Compound & Symmetry & Functional & Volume per atom [Å³ per atom] \\
\hline
Co2Al2SiGe & Imma & DFT-PBEsol & 13.5 \\
hexagonal SnTaSe$_2$ & P-6m2 & HSE12s & 23.4 \\